Compound; Space group; Case; Functional; Result
Pb4CoCuAg2N2; I4/mmm; -; GGA-PBEsol; energy of formation 0.31 eV/atom
NaAu3HfTe4; P-43m, No. 215; -; GGA-PBEsol; energy of formation -0.39 eV/atom
Sc2O2S; P-3m1, No. 164; ε_[0001] = -3%, uniaxial; r²SCAN; calculated band gap 2.63 eV
Al5P2As2Sb; Imm2, No. 44; -; mBJ; calculated smallest direct gap 1.655 eV